{"compound": "MgCoO3", "space_group": "R-3", "system": "(0001) surface, 18.0 Å film", "method": "HSE03", "valence band maximum below the vacuum level [eV]": 8.86}
{"compound": "trigonal MgScCu2Ga2 intermetallic", "space_group": "P-3m1", "method": "r2SCAN", "lattice parameter a [Å]": 4.258, "length of lattice vector c [Å]": 6.106, "density [g/cm³]": 5.816, "average nearest-neighbour interatomic distance [Å]": 2.602, "minimum interatomic distance [Å]": 2.459}
{"compound": "hexagonal Zr2InN (zirconium indium nitride)", "space_group": "P63/mmc", "system": "C_{N}, substituted fraction x = 1/8", "method": "r2SCAN+SOC", "density of states within about 0.4 eV of the Fermi energy [states/eV per atom]": 0.387}
{"compound": "Sc4GaN5", "space_group": "Immm", "method": "PET-OMat-S (machine-learned potential)", "volume per atom [Å³/atom]": 11.2}